Calculated properties

single Mo adatom on one pseudomorphic layer of Pt grown on Ru(0001) by transition-state theory on RPBE with r2SCAN+rVV10's prefactor (remark: not checked against measurements; the added element's arrangement is assumed; only a scale, as the barrier is under 3 kT) → jump rate per path along the easiest diffusion direction at 400 °C 1.7e+11 s⁻¹
a single Cu adatom on Co(0001) with a quarter monolayer of I by transition-state theory on r2SCAN+rVV10 (remark: not checked against measurements; the added element's arrangement is assumed; the prefactor is assumed, and may be tenfold off) → jump rate per path along the easiest diffusion direction at 25 °C 82000 s⁻¹, jump rate per path along the easiest diffusion direction at 100 °C 4e+06 s⁻¹, jump rate per path along the easiest diffusion direction at 250 °C 3.5e+08 s⁻¹, jump rate per path along the easiest diffusion direction at 400 °C 4.6e+09 s⁻¹
a single Mo adatom on Mo(110) with In in a quarter of its top layer by transition-state theory on r2SCAN+rVV10 (remark: not checked against measurements; the added element's arrangement is assumed) → jump rate per path along the easiest diffusion direction at 25 °C 4.1e-16 s⁻¹, jump rate per path along the easiest diffusion direction at 100 °C 2.3e-10 s⁻¹, jump rate per path along the easiest diffusion direction at 250 °C 0.00080 s⁻¹, jump rate per path along the easiest diffusion direction at 400 °C 3.4 s⁻¹
Ru adatom on W(211) by transition-state theory on RPBE with PBEsol's prefactor (remark: the same calculation in r2SCAN+rVV10 missed its lab check on barriers) → jump rate per path along the easiest diffusion direction at 25 °C 15 s⁻¹, jump rate per path along the easiest diffusion direction at 100 °C 2700 s⁻¹, jump rate per path along the easiest diffusion direction at 250 °C 1e+06 s⁻¹, jump rate per path along the easiest diffusion direction at 400 °C 2.8e+07 s⁻¹
a single W adatom on Cu(100) under 1.5% of biaxial compression by transition-state theory on r2SCAN+rVV10 (remark: not checked against measurements; functionals disagree on its spin) → jump rate per path along the easiest diffusion direction at 25 °C 47 s⁻¹, jump rate per path along the easiest diffusion direction at 100 °C 6700 s⁻¹, jump rate per path along the easiest diffusion direction at 250 °C 1.9e+06 s⁻¹, jump rate per path along the easiest diffusion direction at 400 °C 4.4e+07 s⁻¹
isolated copper adatom on the (111) surface of rhodium subjected to 3% tensile biaxial strain by transition-state theory on r2SCAN+rVV10 with PBEsol's prefactor (remark: not checked against measurements; the slab's magnetism may be an artefact) → jump rate per path along the easiest diffusion direction at 25 °C 1.7e+10 s⁻¹, jump rate per path along the easiest diffusion direction at 100 °C 4.3e+10 s⁻¹
Ir monomer on Ir(111) by transition-state theory on RPBE with r2SCAN+rVV10's prefactor (remark: the same calculation in r2SCAN+rVV10 missed its lab check on barriers) → jump rate per path along the easiest diffusion direction at 25 °C 1.5e+06 s⁻¹, jump rate per path along the easiest diffusion direction at 100 °C 2.7e+07 s⁻¹, jump rate per path along the easiest diffusion direction at 250 °C 7e+08 s⁻¹, jump rate per path along the easiest diffusion direction at 400 °C 4.3e+09 s⁻¹
a single Cl adatom on bare cubic TaN(100), distorted by transition-state theory on rev-vdW-DF2 (remark: the same calculation in r2SCAN+rVV10 missed its lab check on barriers; a soft, vacancy-free slab, unlike the real crystal) → jump rate per path along the easiest diffusion direction at 25 °C 5.8e+06 s⁻¹, jump rate per path along the easiest diffusion direction at 100 °C 7.8e+07 s⁻¹, jump rate per path along the easiest diffusion direction at 250 °C 1.5e+09 s⁻¹, jump rate per path along the easiest diffusion direction at 400 °C 7.7e+09 s⁻¹
Ru monomer on Ta(110) with a quarter of the first-layer atoms replaced by W by transition-state theory on r2SCAN+rVV10 (remark: not checked against measurements; the added element's arrangement is assumed) → jump rate per path along the easiest diffusion direction at 25 °C 5.4e-06 s⁻¹, jump rate per path along the easiest diffusion direction at 100 °C 0.018 s⁻¹, jump rate per path along the easiest diffusion direction at 250 °C 190 s⁻¹, jump rate per path along the easiest diffusion direction at 400 °C 32000 s⁻¹
a single Ni adatom on monolayer MoS2 by transition-state theory on HSE06//r2SCAN+rVV10 with r2SCAN+rVV10's prefactor (remark: the same calculation in r2SCAN+rVV10 missed its lab check on barriers) → jump rate per path along the easiest diffusion direction at 25 °C 0.32 s⁻¹, jump rate per path along the easiest diffusion direction at 100 °C 150 s⁻¹, jump rate per path along the easiest diffusion direction at 250 °C 160000 s⁻¹, jump rate per path along the easiest diffusion direction at 400 °C 7.4e+06 s⁻¹